First-principles data

## silicon (100) surface in the 2×1 reconstruction with one hydrogen atom at each end of every dimer, etch step (*Si)2(*SiH)CF + HF(g) → (*Si)(*SiH)CHF + *SiF (HF breaking the C-Si back bond; C in place of the reacting Si atom), in-plane cell area of 1.18 nm²
transition-state theory on RPBE//r2SCAN+rVV10 results
remark: r2SCAN+rVV10 missed its lab check on barriers
log10(r/s⁻¹) for barrier crossing per vacant site from the gas at 1 Torr and 25 °C: -24.2
log10(r/s⁻¹) for barrier crossing per vacant site from the gas at 1 Torr and 250 °C: -12.5
log10(r/s⁻¹) for barrier crossing per vacant site from the gas at 1 Torr and 600 °C: -6.2

## reaction star-C4* → CCC* + C* on Al/Rh-terminated RhAl(110), star-C4: three bare carbon atoms around a fourth
optB88-vdW//rev-vdW-DF2 results
remark: not checked against measurements
ΔE_rxn (species adsorbed separately): -0.65 eV

## wurtzite GaN containing 8.33 at.% neodymium relative to total cations, fully relaxed, single Ga44Nd4N48 SQS
HSE06 on r2SCAN+rVV10 geometries results
remark: this method missed its lab check; 4f levels left out
computed energy gap (counting any defect levels): 3.0 eV

## (0001) face of ruthenium with 25% of its hcp hollows filled by oxygen in a 2×2 superstructure, Si atom (bonded to N and 3 C) of intact adsorbed trimethyl(pyrrolidino)silane, 0.99 nm⁻² coverage
r2SCAN on r2SCAN+rVV10 geometries results
Bader atomic charge q(Si) in the electronic ground state: 2.86 e

## an O vacancy in amorphous In-Ga-Zn oxide (In:Ga:Zn = 1:2:1), mean over O sites bonded to 1 Ga + 2 Zn
r²SCAN results
remark: a learned potential made the glass; not checked against measurements
energy relative to the average O site, charge +2: -0.02 eV

## bare GaN(10-10), etch step PF3(g) → F (on 1 Ga) + PF2 (on 1 Ga and 1 N) (PF3 breaking its P-F bond), 0.99 nm² cell
RPBE//r2SCAN+rVV10 results
remark: not checked against measurements; the path starts from an adduct; the saddle covers only a later part of the step
energy barrier from the adsorbed reactants to the transition state: 0.11 eV
transition state energy ETS referenced to the free reactants: 0.31 eV
overall activation energy (maximum energy increase from any state to any subsequent state): 0.31 eV

## the aqueous cleavage of the Si-O bond of Si(OSiH3)2(OH)-OSiH3 (a cluster model of SiO2) by F⁻, 3 further explicit waters, etchant at 1 mol/L, associative path
DLPNO-CCSD(T)/CBS//B3LYP-D4 plus ωB97M-V/SMD solvation results
remark: this method missed its lab check
reactant-complex free energy at 25 °C, referenced to the free reactants: 26.8 kJ mol⁻¹
G(TS1) − G(separated reactants) for Si–F formation at 25 °C: 41.1 kJ mol⁻¹
relative Gibbs energy of the intermediate adduct (25 °C, separated reactants taken as zero): 28.5 kJ mol⁻¹
G(TS2) − G(separated reactants) for the Si–O bond-breaking step at 25 °C: 82.0 kJ mol⁻¹
ΔG of the product complex vs. separated reactants (25 °C): 33.3 kJ mol⁻¹

## gas-phase reaction Rh(thd)(cod) → Rh(cod) + thd, cod: 1,5-cyclooctadiene, thd: 2,2,6,6-tetramethyl-3,5-heptanedionato
PBE0-D3(BJ) results
remark: not checked against measurements
BDE at 298 K: 421.3 kJ mol⁻¹
reaction entropy at a temperature of 298 K and a pressure of 1 bar: 244 J/(mol K)

## pristine monoclinic HfO2(-111), surface Hf atom (bonded to 6 O, and to P of the adsorbate; 1.1 Å below the adsorbate-free surface's top heavy atom) beside intact adsorbed PH3, 0.76 nm⁻² coverage
HSE06 ΔSCF on r2SCAN+rVV10 geometries results
remark: its lab check passed, but had no case like this; less sure for a transition metal in a compound
ΔBE(Hf 4f7/2) vs. the substrate peak: 0.22 eV

## N2H4 on the bare p(2×2)-reconstructed Ge(100) surface with buckled dimers, molecular adsorption, coverage 0.78 nm⁻²
rev-vdW-DF2//r2SCAN+rVV10 results
remark: the same calculation in r2SCAN+rVV10 missed its lab check
energy of adsorption, negative when adsorption is favorable: -1.18 eV

## β-trisilicon tetranitride, manganese-for-silicon substitution, defect charge -2, spin magnetic moment 5 μB
HSE06 results
remark: its small supercell probably lowers the symmetry
separation between the manganese atom and each of its 2 nearest nitrogen atoms: 1.97 Å
harmonic manganese–nitrogen stretch constant for the 2 closest nitrogen atoms: 10.8 eV/Å²
manganese–nitrogen separation for the 3rd to 4th closest neighbouring nitrogen atoms: 1.98 Å
Mn–N stretching force constant for the 3rd to 4th nearest N atoms: 9.9 eV/Å²

## gaseous CrO2Br2, name: dibromodioxochromium
ωB97M-V//ωB97X-D3(BJ) results
cation energy change on optimisation from the neutral molecule's geometry (cation isomerises): -0.36 eV
energy change on structural relaxation of the anion after vertical electron attachment: -0.42 eV